PET-OMat-S (machine-learned potential) run on hexagonal Pd2Al3 (P6_3/mmc, No. 194) finished: average volume per atom = 17.4 Å³ per atom
r²SCAN run on rhombohedral CsLuCl2Br2 (R3m, No. 160) finished: enthalpy of formation = -2.21 eV/atom
HSE run on tetragonal TiGeO4 (P-42_1m, No. 113) finished: calculated minimum vertical band gap = 3.247 eV
LDA+U run on Rb2NaFeBr6 (Immm), spins parallel finished: largest local spin magnetic moment μ_spin = 3.990 Bohr magnetons